[DD-RSH-CAM] W3MoS2Se6 in P-6m2, no. 187, N_{S} defect, 1 in every 6 substituted (remark: doubtful: the moment doesn't fit the electron count, so bands are partly filled on this k-mesh): calculated gap between filled and empty levels = 0.000 eV, net spin moment of the cell = 0.778 μB, largest spin moment on one atom = 0.171 μB